First-principles data

O interstitial in amorphous Ga$_2$O$_3$, at a site where it rests at charge 0 as a peroxide ion, with O bonded to Ga at 1.97 Å, Ga at 1.98 Å, and O bonded to Ga at 1.94 Å, Ga at 1.95 Å by HISS (remark: a learned potential made the glass; not checked against measurements, and a related check on crystals missed; a single hole may be bound too weakly; one site in one model) => (0/1−) CTL below the CBM 1.58 eV, (1−/2−) CTL below the CBM 2.29 eV, (0/1−) CTL above the VBM 3.07 eV, (1−/2−) CTL above the VBM 2.35 eV
a-Si$_3$N$_4$ with 4.3 NH$_2$/nm² and 4.3 NH/nm², reaction Ru(dmbd)(CO)3 → Ru(dmbd)(CO)2* + CO (Ru(dmbd)(CO)3 = tricarbonyl(2,3-dimethylbutadiene)ruthenium) at a full inhibitor layer of acetic acid (bound by AcOH + NH2* → C2H3O2* + NH3; 4.3 per nm²), 1.16 nm² cell by rev-vdW-DF2//r2SCAN+rVV10 (remark: not checked against measurements; a spectator ligand has slipped on or left its metal; its edge-sharing tetrahedra may be unusually reactive; one patch of a glass that a learned potential made; the slab has a lower form) => transition-state energy relative to the separated reactants 2.23 eV, E$_a$ from the adsorbed state 2.84 eV, transition-state destabilization by the inhibitor (positive if raised), inhibited minus uninhibited surface at their respective best sites 1.19 eV, adsorbed-product state energy with respect to the isolated reactants 2.06 eV
Be-doped rock-salt MgO (4 Be replacing Mg in 16 formula units), one quasi-random cell, (001) film at -2% biaxial strain, space group P1 by r2SCAN+rVV10 (remark: not checked against measurements) => calculated bandgap 5.67 eV
amorphous SiO$_2$ with a methylated surface, used as a model of SiOCH, having 2.8 Si-CH$_3$ and 1.4 OH per square nanometer, reaction C5H9O2* + H2 → tBuCOOH + H* at a full inhibitor layer of pivalic acid (bound by tBuCOOH + OH* → C5H9O2* + H2O; 0.7 per nm²), 1.45 nm² cell by ωB97M-V//r2SCAN+rVV10 (remark: r2SCAN+rVV10 missed its lab check on layers' densities and losses; one patch of a glass that a learned potential made; the slab may have a lower form) => E$_a$ from the adsorbed state 1.96 eV, transition-state energy relative to the separated reactants 1.85 eV, adsorbed-product state energy with respect to the isolated reactants 0.81 eV, reaction energy from the separated reactants to the separated products 1.23 eV, product desorption energy 0.42 eV
Al$_3$Sc (scandium trialuminide) (Pm$\bar{3}$m), Mg substituting for Al at the (111) antiphase boundary, with a shift of 1/2[1-10], relative to its site in the bulk by PBEsol on rescaled r2SCAN geometries (VASP) (remark: not checked against measurements) => site energy at 1.1 Å from the fault center with 8 Al and 4 Sc neighbors 0.085 eV, site energy at 1.1 Å from the fault center with 9 Al and 3 Sc neighbors -0.256 eV
Zr–Os pair (neutral atoms, isolated), lowest electronic state found, head-on collision, by centre-of-mass energy by scalar-relativistic CCSD(T) (remark: not checked against measurements; lacks spin-orbit coupling, which matters here; less sure, as one determinant describes the pair poorly) => minimum internuclear distance at a collision energy of 10 eV 1.512 Å, minimum internuclear distance at a collision energy of 30 eV 1.367 Å
wurtzite AlN (P63mc), O on N's site next to interstitial H, charge +1, spin 1/2, about Cs symmetry, nucleus: Al with 3 N at 1.87 to 1.89 Å, 1 H at 1.96 Å and 1 O at 1.98 Å, 1.96 Å from the atom with the most spin, mean of 2 alike by HSE06 (remark: this charge is never the stable one) => quadrupole coupling constant C$_Q$(²⁷Al) 13.7 MHz, nuclear quadrupole coupling asymmetry η 0.29, atomic spin population (Voronoi partitioning) 0.005 electrons, l = 0 projected spin population in the atom's PAW sphere -0.003 electrons, p-projected spin magnetization within the atom's PAW sphere -0.001 electrons, d-orbital spin population in the atom's PAW sphere 0.008 electrons
Pt (platinum) (Fm$\bar{3}$m), freestanding (111) thin film (t = 4.98 nm), 22 atomic layers, 300 K, current along [10-1], by projection on atomic spheres by PBEsol => fraction of the ballistic conductance carried by surface states (more than 75% of their weight within 5 Å of the surface) 1 %
amorphous phase of In-Ga-Zn-O with 1:1:4 cation stoichiometry, O atom (bonded to 1 Ga and 3 Zn; 3.09 Å from the defect) at an O vacancy (charge +2; the missing O was bonded to 1 In, 1 Ga and 2 Zn; nearest metals Ga at 2.0 Å, Zn at 2.1 Å, Zn at 2.6 Å, In at 2.7 Å and Zn at 3.2 Å) by r2SCAN (remark: not checked against measurements; a learned potential made the glass; includes a lasting rearrangement of the glass; without the cell's charged background, about 0.2 eV higher per unit of positive charge; with the core hole its sign may differ) => initial-state O 1s core-level shift (CLS) from the mean O binding energy in the defect-free film 0.68 eV, O 1s binding energy shift in the initial-state approximation, relative to the same atom without the defect 0.04 eV
a shorted capacitor of wurtzite Al0.75Sc0.25N (0001) between Zr-ended ZrN(111) electrodes, 8 cation planes thick, ordered alloy with zigzag chains of the rarer cation, rock-salt ZrN strained to fit the film, abrupt single-domain model, planes counted from the interface that the polarization points away from by r2SCAN+rVV10 (remark: not checked against measurements) => LDOS at E$_F$ (cation plane 1) 0.087 per eV per cation, LDOS at E$_F$ (cation plane 2) 0.012 per eV per cation, LDOS at E$_F$ (cation plane 3) 0.0021 per eV per cation, LDOS at E$_F$ (cation plane 4) 0.00026 per eV per cation, LDOS at E$_F$ (cation plane 5) 0.00016 per eV per cation, LDOS at E$_F$ (cation plane 6) 0.00093 per eV per cation
the gas-phase reaction Hf(NMe2)(OH)3 → Hf(OH)3 + NMe2 by PBE0-D3(BJ) (remark: not checked against measurements) => bond-breaking enthalpy at 298 K 359.4 kJ mol⁻¹, entropy of reaction, ΔS$_{rxn}$ (T = 298 K, P = 1 bar) 168 J/(mol K)
CuAl (C2/m), Al on Cu's site, site of multiplicity 2 and symmetry 2/m, cell with β = 125° by RPBE + dilute-defect thermodynamics (remark: not checked against measurements) => effective defect formation energy E$_f$,eff from the local Arrhenius slope of concentration at 300 °C, stoichiometric compound 0.44 eV, effective formation energy at 300 °C with 0.2 at.% excess Al -0.07 eV, effective formation energy at 300 °C with 0.2 at.% excess Cu 0.78 eV
perovskite CaTiO$_3$ with 3 Ca replaced by Y and 3 Ti by Al in a supercell of 8 formula units, one quasi-random cell, stress-free by r2SCAN+rVV10 (remark: not checked against measurements; the perovskite cell's tilts and polarity may come from its cation order) => total energy minus the combined energy of 0.625 CaTiO$_3$ and 0.375 YAlO$_3$, each in the perovskite structure 52.9 meV per formula unit
amorphous phase of In-Ga-Zn-O with 2:2:1 cation stoichiometry, O atom (bonded to 1 In and 2 Ga; 3.43 Å from the defect) at interstitial H (charge -1; as H on metal; nearest metals In at 1.8 Å, In at 1.9 Å, Ga at 2.7 Å, Ga at 3.2 Å and In at 3.4 Å) by HSE06 on r2SCAN geometries (remark: such values missed their lab check; a learned potential made the glass; usually not the lowest form at this charge) => ¹⁷O NMR quadrupolar coupling parameter C_Q 5.39 MHz
ion-pair process e⁻ + CF$_3$SO$_3$H → [SO$_2$(OH)]⁻ + [CF$_3$]⁺ + e⁻ (gas phase), parent molecule: trifluoromethanesulfonic acid by r2SCAN-D4//ωB97X-D3(BJ) (remark: not checked against measurements) => thermochemical onset at 0 K 8.75 eV
Ti(C2H5)(CH3)Cl2 adsorbed on Al-terminated γ-TiAl(110) by rev-vdW-DF2 (remark: this method missed its lab check) => ΔE$_f$ [Ti(s), CH$_4$(g), HCl(g), H$_2$(g) reference] -2.56 eV
wurtzite ZnO (P63mc), C on O's site, charge +1, spin 3/2, about C3v symmetry, nucleus: Zn with 3 O at 1.93 to 1.94 Å and 1 C at 2.14 Å, 2.14 Å from the atom with the most spin, mean of 3 alike by DD-PBE0 on HSE06 geometries (remark: this charge is never the stable one; the isotropic part lacks core polarization) => isotropic hyperfine coupling constant of ⁶⁷Zn -0.47 MHz, ⁶⁷Zn anisotropic hyperfine constant b (A∥ = a + 2b) 4.36 MHz
low-density a-InGaZnO$_4$ (ρ = 5.24 g/cm³), In atom (neighbours O at 2.07, 2.13, 2.15, 2.16 and 2.21 Å; nearest metal Ga at 3.18 Å; 4.75 Å from the defect) at an O vacancy (charge +1; the missing O was bonded to 2 Ga and 1 Zn; nearest metals Ga at 1.8 Å, Ga at 1.8 Å, Zn at 2.1 Å, Zn at 2.9 Å and Zn at 3.6 Å) by HSE06 on r2SCAN geometries (remark: a learned potential made the glass; the structure isn't a minimum in HSE06; this form is never the stable one in HSE06) => site-projected s spin magnetisation (PAW sphere) 0.002 electrons, p-projected spin density integrated over the atomic PAW sphere 0.001 electrons, d-orbital spin population in the atom's PAW sphere 0.000 electrons
Cu (Fm-3m), Al-P pair (Al on Cu's site and P on Cu's site), 108-site supercell by r2SCAN => Al–P interatomic distance (most energetically favourable geometry identified) 4.40 Å
gaseous ZrOBr2, name: dibromooxozirconium by ωB97X-D3(BJ) => distance between Zr and O 1.717 Å, central atom–ligand distance d(Zr–Br) 2.521 Å, Br–Zr–Br valence angle 127 °, θ(Br–Zr–O) 115 °
oxygen vacancy in TiN(001)/m-ZrO$_2$(010)/TiN(001) stack with 5.5 extra O atoms per nm², 9.3 Å from the electrode's outer plane at interface 1, in the monoclinic ZrO2, at a site bonded to 3 Zr, 9.2×10¹³ per cm² by r2SCAN (remark: one site in one model; a lone defect's would differ; not checked against measurements) => formation energy with E$_F$ at the electrode Fermi level, relative to O$_2$ molecules 6.01 eV, energy to scavenge this O into the electrode by exchange with an inner N, which moves towards or into the interface (ΔE < 0 favourable) 5.15 eV, O scavenging energy, site to pre-existing electrode N vacancy (negative if favorable) 1.16 eV, O transfer energy from this site to the nearer interface (negative = favourable) 4.09 eV
4H-type CaGeO$_3$, stress-free by LDA (remark: not checked against measurements; the 4H hexagonal cell's phonons weren't tested) => ΔE vs. perovskite 342.6 meV per formula unit
the reaction Cu(hfac)2* → Cu(hfac)* + hfac* on Al-terminated θ-CuAl2(001) precovered with 2.7 C2H5 per nm², 1.83 nm² cell, hfac: hexafluoroacetylacetonate by harmonic transition-state theory on RPBE//rev-vdW-DF2 (remark: the surface itself rearranges; it may split as it lands; DFT didn't follow the whole path; may be too fast, as any rise to the separated fragments isn't counted) => log10 k$_f$(200 °C) in s⁻¹ 10.1, log10 k$_f$(300 °C) in s⁻¹ 10.5, log10 k$_f$(400 °C) in s⁻¹ 10.9
gas-phase reaction SnCl3(NHtBu) → SnCl3 + NHtBu by a collision-limit estimate on ωB97M(2)//PBE0-D3(BJ) (remark: not checked against measurements) => upper bound on log10(k∞/s⁻¹) at 200 °C -12.4, upper bound on log10(k∞/s⁻¹) at 300 °C -6.7, upper bound on log10(k∞/s⁻¹) at 400 °C -2.8